Calculated properties

Compound & Space group & Case & Method & Result \\
\hline
Sc2SnC & R-3m, no. 166 & - & HSE06 & density of states N(E) averaged over approximately E_F ± 0.2 eV 0.287 states/eV per atom; mean carrier speed at the Fermi energy 6.337 10⁵ m/s \\
Ca4Cu3AuGa2 & Cm, no. 8 & +2% biaxial strain in the (001) plane, other dimensions held & BEEF-vdW & density of states N(E) averaged over approximately E_F ± 0.2 eV 0.494 states/eV per atom; energy relative to the unstrained structure 5.392 meV/atom; direction-averaged in-plane stress σ_ip (positive for tension) 1.957 GPa \\
Ga2Al2N3P & Cm & - & SOGGA & density of states N(E) averaged over approximately E_F ± 0.2 eV 0.041 states/eV per atom \\
PdAgO2 & Pmmm, no. 47 & +2% biaxial strain in the (001) plane & rev-vdW-DF2 & density of states N(E) averaged over approximately E_F ± 0.2 eV 0.411 states/eV per atom; mean carrier speed at the Fermi energy 3.321 10⁵ m/s; energy relative to the unstrained structure 4.356 meV/atom; direction-averaged in-plane stress σ_ip (positive for tension) 2.788 GPa \\
AlB2 (aluminium diboride) & P6/mmm, no. 191 & -1.2% uniaxial strain along [11-20] & r²SCAN & density of states N(E) averaged over approximately E_F ± 0.2 eV 0.116 states/eV per atom; energy relative to the unstrained structure 2.431 meV/atom; longitudinal stress in uniaxial tension (+) or compression (−) -7.590 GPa \\
C11b Cr2Al & - & +2% uniaxial strain along [100] & BEEF-vdW & density of states N(E) averaged over approximately E_F ± 0.2 eV 0.900 states/eV per atom; mean carrier speed at the Fermi energy 2.586 10⁵ m/s; energy relative to the unstrained structure 3.879 meV/atom; longitudinal stress in uniaxial tension (+) or compression (−) 5.000 GPa \\
Co4Al3Ge & P4/mmm, no. 123 & - & r²SCAN & density of states N(E) averaged over approximately E_F ± 0.2 eV 0.338 states/eV per atom; degree of spin polarisation around E_F 55.66 %; largest local spin magnetic moment μ_spin 0.792 μB \\
ZrTa2Ru & P4mm, no. 99 & - & r2SCAN+SOC & density of states N(E) averaged over approximately E_F ± 0.2 eV 0.672 states/eV per atom; mean carrier speed at the Fermi energy 5.158 10⁵ m/s \\